Calculated properties

Q: What does SevenNet-l3i5 (machine-learned potential) give for the (001) surface of rock-salt HfC [Fm-3m] (4.6 Å film)?
A: The surface energy is 1.7 J/m².
When HfC (phase not stated) is measured, the mean surface energy is 2.13 J/m² (1723 K, multiphase equilibrium).

Q: What does GGA-PBEsol give for the (100) surface of hafnium silicate (HfSiO4) [Pmn21] (7.5 Å film) (remark: doubtful)?
A: The surface energy is 1.2 J/m².

Q: What does GGA-PBEsol give for a sheet of Sn2Ge2TeSe7 (remark: doubtful)?
A: The ionization potential is 5.5 eV.

Task: estimate the GGA-PBE result for the N_{C} defect (site 2 of 2) in 4H-silicon carbide [P63mc] (1 in 16) (remark: doubtful).
Answer: net spin moment of the cell 0.186 μB and largest spin moment on one atom 0.011 μB

Task: estimate the GFN1-xTB (tight binding) result for SnGeSi10 [Cm].
Answer: calculated widest gap near the Fermi level 0.354 eV and calculated gap between filled and empty levels 0.354 eV

Q: What does GGA-PBEsol give for the Al_{Si} defect in hafnium vanadium silicide HfVSi [P4/nmm] (1 in 8)?
A: The substitution energy is 1.8 eV.

Task: estimate the r2SCAN+D3(BJ) result for WMoS2Te2 [Cm].
Answer: energy of formation -0.5 eV per atom

Task: estimate the PBE+rVV10L result for a sheet of 2H-WTe2 [P63/mmc] (3 layers).
Answer: electron affinity 3.7 eV

Q: What does GGA-PBEsol give for an intermetallic VFe(110) slab [Pm-3m] (12.0 Å film)?
A: The work function is 4.6 eV.

Q: What does PBE+D3 give for I substituting for Se (next to 1 Cu and 3 In) in CuInSe2 [R3m] (12.5% I)?
A: The density of states within about 0.4 eV of the Fermi level is 0.277 states/eV per atom.

Task: estimate the HSE06@PBE result for yttrium orthoaluminate (YAlO3) [R-3c].
Answer: calculated band gap 7.0 eV

Q: What does r²SCAN give for the rubidium mercury arsenide RbHg4As3 [P4/mmm]?
A: The density of states within about 0.4 eV of the Fermi level is 0.342 states/eV per atom.